Computed values

r2SCAN+U run on monoclinic Li2Cu2MgZnCr2O8 [P2/m, No. 10] finished: mass density = 5.22 g/cm3